TiMoGe4 (Pmn21) | BEEF-vdW (remark: doubtful: it includes the strain energy of another functional's geometry) | energy of mixing ΔE_mix (reference states: TiGe2 and MoGe2, both in space group Pnma) 48.71 meV atom⁻¹